Simulation summary

Task: estimate the HSE06 on r²SCAN+rVV10 geometries result for a free-standing (100) film of 6 cation layers cut from antipolar orthorhombic (Pbca) Hf0.5Zr0.5O2 (indexed on a 10.0 × 5.2 × 5.1 Å cell, Hf and Zr in alternate planes, with 1 × (O replaced by 2 Cl) on each face per 27 Å² cell) (remark: not checked against measurements).
Answer: surface energy γ (mean of both faces, relative to the crystal and free HCl and H2O at 0 K) 1.04 J/m², formation energy relative to bulk monoclinic P21/c and gas-phase HCl and H2O at 0 K 342.8 meV per cation, relative energy of the parent bulk polymorph, referenced to bulk monoclinic P21/c 55.4 meV per cation and vacuum-level difference ΔE_vac between the two sides (absolute value) 0.00 eV

Q: What does PBEsol on r²SCAN+rVV10 geometries give for an unsupported (211) nanosheet comprising 5 cationic layers of antipolar Pbca-HfO2 (indices based on a 10.0 × 5.2 × 5.0 Å unit cell, F substituted for 4 O per 89 Å² on each face, 2 F per O removed) (remark: not checked against measurements)?
A: The surface energy γ (mean of both faces, relative to the crystal and free HF and H2O at 0 K) is -0.10 J/m², the formation energy relative to bulk monoclinic P21/c and gas-phase HF and H2O at 0 K is 12.8 meV per cation, the relative energy of the parent bulk polymorph, referenced to bulk monoclinic P21/c is 42.3 meV per cation, the E(products) − E(reactants) per O replaced by 2 F when the clean slab reacts with HF and liberates H2O is -1.959 eV and the vacuum-level difference ΔE_vac between the two sides (absolute value) is 0.00 eV.

Q: What does LDA on r²SCAN+rVV10 geometries give for the 12-cation-layer α-Al2O3(10-10) slab (corundum, R-3c) in vacuum (indices based on a 4.8 × 4.8 × 13.0 Å unit cell, Cl substituted for 2 O per 62 Å² on each face, 2 Cl per O removed) (remark: not checked against measurements)?
A: The surface energy γ (mean of both faces, relative to the crystal and free HCl and H2O at 0 K) is 1.55 J/m², the ΔE vs. bulk α (corundum, R-3c) and free HCl, H2O, 0 K is 248.7 meV per cation, the E(products) − E(reactants) per O replaced by 2 Cl when the clean slab reacts with HCl and liberates H2O is -2.006 eV and the vacuum-level difference ΔE_vac between the two sides (absolute value) is 0.00 eV.

Q: What does LDA on r²SCAN+rVV10 geometries give for a freestanding (100)-oriented film of rocksalt ZnO (Fm-3m, 8 cation layers thick) (2×2 in-plane cell, uptake of 2 HF per face per 36 Å²) (remark: not checked against measurements)?
A: The surface energy γ (mean of both faces, relative to the crystal and free HF at 0 K) is -0.41 J/m², the 0 K formation energy E_form relative to wurtzite bulk (P63mc) and HF(g) is 158.5 meV per cation, the relative energy of the parent bulk structure with respect to wurtzite (P63mc) is 216.6 meV per cation and the ΔE_ads per HF vs. the bare slab (exothermic if negative) is -1.561 eV.